β-Si$_3$N$_4$(0001) (6.0 OH/nm², 6.0 NH/nm²), C atom (in C11H24HfN3; bonded to H, 2 C and Hf; one of 5 alike) of reacted HfCp(NMe2)3 (turned into C11H24HfN3 (with H from the slab, on O)), coverage = 0.67/nm2 | r2SCAN ΔSCF on r2SCAN+rVV10 geometries (remark: not checked against measurements; the surface is metastable, as it has a lower form; other products may be lower) | C 1s ΔBE relative to C bound to H, 2 C and Hf in gaseous CpHf[N(CH3)2]3: -0.25 eV | initial-state part of the C 1s shift (relative to C bonded to H, 2 C and Hf in gaseous HfCp(NMe2)3): 0.62 eV | core-hole screening contribution to the C 1s shift relative to C bonded to H, 2 C and Hf in gaseous (C5H5)Hf(NMe2)3: -0.87 eV
hydroxylated α-cristobalite SiO$_2$(101) (single silanols, 4.9 OH/nm²), C atom (in CH3F4W; bonded to 3 H and W) of the adsorbed product of the step O-WF5* + AlMe3 → O-WMeF4* + AlMe2F (earlier: WF6 binds at O-H and loses F as HF), coverage = 0.61/nm2 | PBEsol ΔSCF on r2SCAN+rVV10 geometries (remark: not checked against measurements; the product may have lower forms) | shift in C 1s binding energy from that of C bonded to 3 H and Al in gaseous trimethylaluminum (TMA): 0.29 eV
α-Al$_2$O$_3$ [#167], complex of a carbon-on-oxygen substitution and a magnesium-on-aluminum substitution, charge +1, atom: C with 2 O at 1.55 to 1.59 Å, 2 Al at 2.02 to 2.06 Å and 1 Mg at 2.13 Å, part of the defect | r2SCAN ΔSCF (remark: such values missed their lab check; less sure, as charge may have moved towards the hole) | C 1s core-level binding energy shift relative to substitutional C on the Al site in charge state +1: -5.77 eV | final-state screening term in ΔE$_B$(C 1s) relative to C_Al(q = +1): -0.35 eV
aminated monoclinic HfO$_2$(001) (bridging NH$_2$: 3.8 nm⁻², bridging OH: 3.8 nm⁻²), C atom (in C8H25N4Sn; bonded to 3 H and N; 1.8 Å above the adsorbate-free surface's top heavy atom; one of 2 alike) of reacted Sn(NMe2)4 (turned into C8H25N4Sn (with H from the slab, on Hf and N)), coverage = 0.95/nm2 | HSE06 ΔSCF on r2SCAN+rVV10 geometries (remark: not checked against measurements; the surface is metastable, as it has a lower form; other products may be lower) | C 1s core-level shift relative to C bonded to 3 H and N in gas-phase Sn(NMe2)4: -0.50 eV
hydroxylated monoclinic ZrO2(-111), with 4.5 bridging OH per nm², C atom (in C12H10Co2O6; bonded to O, C and 2 Co) of reacted dicobalt hexacarbonyl tert-butylacetylene (rearranged), coverage 0.75 per nm² | PBEsol ΔSCF on r2SCAN+rVV10 geometries (remark: not checked against measurements; other products may be lower) | core-level C 1s binding-energy shift (relative to C bonded to O and Co in gaseous CCTBA, a mean over 6 such atoms): -1.97 eV
bare W(110) surface, C atom (in C6H6N; bonded to H and 2 C, and to W of the surface; C-C 1.43 to 1.46 Å, C-surface W 2.49 Å) of the adsorbed product of the step aniline → NHPh* + H* (aniline dissociates at a bond to H), coverage = 0.88/nm2 | r2SCAN ΔSCF on r2SCAN+rVV10 geometries (remark: not checked against measurements; the product may have lower forms) | core-level C 1s binding-energy shift (relative to C bonded to H and 2 C in gaseous aniline, C-C 1.39 to 1.40 Å, after adding the adsorbate-free surface's work function): -0.45 eV | initial-state part of the C 1s shift (relative to C bonded to H and 2 C in gaseous aniline, C-C 1.39 to 1.40 Å, after adding the adsorbate-free surface's work function): 2.39 eV | final-state (screening) part of the C 1s shift (relative to C bonded to H and 2 C in gaseous aniline, C-C 1.39 to 1.40 Å, after adding the adsorbate-free surface's work function): -2.84 eV
bare TiSi$_2$ (001) substrate (C54 phase), C atom (bonded to H and 2 C, and to Ti of the surface; one of 3 alike) of intact adsorbed Pt(MeCp)Me3, coverage = 0.64/nm2 | r2SCAN ΔSCF on r2SCAN+rVV10 geometries (remark: not checked against measurements; the thin slab distorts; the surface is metastable, as it has a lower form; partly dissociated, with a bond stretched by over 18%; at best metastable, as a reacted form is lower) | core-level C 1s binding-energy shift (relative to C bonded to H, 2 C and Pt in gaseous Pt(MeCp)Me3, a mean over 3 such atoms, after adding the adsorbate-free surface's work function): -1.99 eV | initial-state part of the C 1s shift (relative to C bonded to H, 2 C and Pt in gaseous Pt(MeCp)Me3, a mean over 3 such atoms, after adding the adsorbate-free surface's work function): 0.30 eV | final-state (screening) part of the C 1s shift (relative to C bonded to H, 2 C and Pt in gaseous Pt(MeCp)Me3, a mean over 3 such atoms, after adding the adsorbate-free surface's work function): -2.29 eV
clean GaAs(110) slab, C atom (bonded to 3 H and N; C-N 1.45 Å; one of 6 alike) of intact adsorbed Sn(NMe2)4, coverage = 0.74/nm2 | HSE06 ΔSCF on r2SCAN+rVV10 geometries (remark: not checked against measurements; partly dissociated, with a bond stretched by over 18%) | C 1s core-level shift relative to C bonded to 3 H and N in gas-phase Sn(NMe2)4: -0.17 eV
4H-SiC [P63mc], As on Si's site next to Cl on C's site, 4H polytype, charge +2, on the Si site with 4 C at 1.89 to 1.90 Å and the C site with 4 Si at 1.89 Å, atom: C with 3 Si at 1.88 to 1.91 Å and 1 As at 1.91 Å, 1.9 Å from the defect | HSE06 ΔSCF on r2SCAN geometries (remark: such values missed their lab check) | C 1s binding energy shift with respect to the corresponding site in the pristine bulk: 1.22 eV | C 1s core-level shift with respect to the site-averaged pristine bulk value: 1.19 eV
H-covered Ru(0001) (θ = 1 ML, fcc sites), C atom (bonded to N and 3 C; one of 2 alike) of intact adsorbed SiH2(NHtBu)2, coverage = 0.63/nm2 | PBEsol ΔSCF on r2SCAN+rVV10 geometries (remark: not checked against measurements; at best metastable, as a reacted form is lower; a charge-transfer final state, so the main line may lie higher) | core-level C 1s binding-energy shift (relative to C bonded to N and 3 C in gaseous SiH2(NHtBu)2, after adding the adsorbate-free surface's work function): -0.40 eV
fluorine-passivated Si(100)-2×1 surface with a single F on every dimer atom, C atom (in C6H16NSi; bonded to 3 H and C; one of 4 alike) of reacted SiH3(NiPr2) (split into C6H16FNSi (with F from the slab, with no bond to the surface) and H (on Si)), coverage = 0.85/nm2 | PBEsol ΔSCF on r2SCAN+rVV10 geometries (remark: not checked against measurements; other products may be lower) | ΔE$_B$(C 1s) relative to C coordinated by 3 H and one C in SiH$_3$(NiPr$_2$) gas: -0.25 eV
bare Pd(111), C atom (bonded to 3 H and N; one of 6 alike) of intact adsorbed HfCp(NMe2)3, coverage 0.95 per nm² | r2SCAN ΔSCF on r2SCAN+rVV10 geometries (remark: not checked against measurements) | E$_B$(C 1s) + Φ(adsorbate-free surface) − E$_B$(C 1s, C bonded to 3 H and N in gas-phase HfCp(NMe2)3): -0.12 eV | initial-state part of the C 1s shift (relative to C bonded to 3 H and N in gaseous HfCp(NMe2)3, after adding the adsorbate-free surface's work function): 2.19 eV | final-state (screening) part of the C 1s shift (relative to C bonded to 3 H and N in gaseous HfCp(NMe2)3, after adding the adsorbate-free surface's work function): -2.31 eV
clean RuAl(110) slab, C atom (bonded to H and 2 C, and to 2 Ru of the surface) of intact adsorbed CoCp2, coverage = 1.00/nm2 | PBEsol ΔSCF on r2SCAN+rVV10 geometries (remark: not checked against measurements; partly dissociated, with a bond stretched by over 18%; may be in another magnetic state; at best metastable, as a reacted form is lower) | XPS chemical shift of C 1s vs. C bonded to 4 H in CH$_4$(g) (adsorbate-free surface work function added): -1.14 eV
bare Cu(110) surface, C atom (in C2H5Zn; bonded to 2 H, C and Zn) of the adsorbed product of the step ZnEt2 → ZnEt* + Et*, coverage = 0.93/nm2 | PBEsol ΔSCF on r2SCAN+rVV10 geometries (remark: not checked against measurements; the product may have lower forms) | core-level C 1s binding-energy shift (relative to C bonded to 2 H, C and Zn in gaseous ZnEt2, after adding the adsorbate-free surface's work function): -1.94 eV
clean rutile-SnO$_2$(110) slab, C atom (in C3H9Si; bonded to 3 H and Si; C-Si 1.88 Å) of reacted SiMe3Cl (split into C3H9Si (on O) and Cl (on Sn)), coverage = 0.78/nm2 | r2SCAN ΔSCF on r2SCAN+rVV10 geometries (remark: not checked against measurements; other products may be lower) | C 1s CLS (ref.: C bonded to 3 H and 1 Si in gas-phase TMSCl): -0.03 eV | initial-state part of the C 1s shift relative to C bonded to 3 H and Si in gaseous SiMe3Cl: 1.21 eV | final-state effect in the C 1s core-level binding energy shift with respect to C coordinated to 3 H and Si in gas-phase TMCS: -1.24 eV
Ir(111)-(2×2)-O (θ = 1/4, fcc sites), C atom (bonded to 3 H and C) of intact adsorbed HNEtMe, coverage = 0.98/nm2 | RPBE ΔSCF on r2SCAN+rVV10 geometries (remark: not checked against measurements; the hole is probably overscreened in this small cell) | core-level C 1s binding-energy shift (relative to C bonded to 3 H and C in gaseous HNEtMe, after adding the adsorbate-free surface's work function): 0.10 eV